Within transition-state theory on optB88-vdW//r2SCAN+rVV10, the reaction CH3S* + H* → MeSH at a full inhibitor layer of methanethiol (bound by MeSH + OH* → CH3S* + H2O; 4.5 per nm²) on a-Al2O3 slab with 7.2 surface OH per nm² (1.11 nm² cell) (remark: r2SCAN+rVV10 missed its lab check on layers' densities and losses; an unconfirmed saddle; one patch of a glass that a learned potential made; the slab has a lower form; with estimated vibrations) is found to have a log₁₀ of the net reaction rate per surface site (s⁻¹) at 150 °C, side reactions ignored of -4.4, a log₁₀ of the net reaction rate per surface site (s⁻¹) at 250 °C, side reactions ignored of -0.3, a log₁₀ of the net reaction rate per surface site (s⁻¹) at 350 °C, side reactions ignored of 2.4 and a log₁₀ of the net reaction rate per surface site (s⁻¹) at 450 °C, side reactions ignored of 4.4.
An Al atom occupying a Zr lattice site (Al_{Zr}) in monoclinic ZrO2 in P2_1/c, No. 14 (charge +1, spin 1, about C1 symmetry, nucleus: O with 1 Al at 2.00 Å and 3 Zr at 2.13 to 2.36 Å, 2.89 Å from the atom with the most spin) was studied in DD-PBE0 on HSE06 geometries (remark: a lower, rearranged state exists), where its ¹⁷O isotropic hyperfine coupling constant equals -2.92 MHz, its uniaxial hyperfine constant b of the oxygen-17 nucleus (A∥ = a + 2b) equals -3.21 MHz, its quadrupolar coupling constant χ of oxygen-17 equals -1.33 MHz and its net spin within the atom's Voronoi cell equals 0.046 electrons.
P segregated at the Σ5 (210)[001] symmetric tilt grain boundary in bcc Mo (one solute atom per 0.89 nm²) was studied in r2SCAN (remark: not checked against measurements), where its segregation energy to the free surface, referenced to a substitutional solute in bulk Mo, without solute migration to another surface site after cleavage (negative favours segregation) equals -3.11 eV.
A Zn atom (bonded to 4 O; 3.61 Å from the defect) at an O vacancy (charge +2; the missing O was bonded to 4 Zn; nearest metals Zn at 1.7 Å, Zn at 2.1 Å, Zn at 2.9 Å, Zn at 2.9 Å and Zn at 3.0 Å) in amorphous In-Zn oxide (In:Zn = 1:5) was studied in HSE06 on r2SCAN geometries (remark: such values missed their lab check; a learned potential made the glass; the sign means little, as η is near 1), where its electric quadrupole interaction constant C_Q(⁶⁷Zn) equals 24.7 MHz.